| Formula | Symmetry | System | Functional | Result |
|---|---|---|---|---|
| VPtGa | Cmcm | -4.5% uniaxial strain along [010] | hybrid DFT (HSE06) | magnetic moment 0.00 μB per atom |
| Cu1 Fe7 | No. 225 | - | SevenNet-l3i5 (machine-learned potential) | bulk modulus B0 105 GPa |